Computed values

We ran PBEsol on a single Zr adatom on Ti(0001) (remark: the program warned about an electronic state) and found that its distance to the nearest Ti atom (at the easiest hop's saddle) is 2.64 Å, its height above the clean surface's outermost atom (at the easiest hop's saddle) is 1.98 Å and its magnitude of its Hirshfeld spin moment (at the easiest hop's saddle) is 0.15 μB.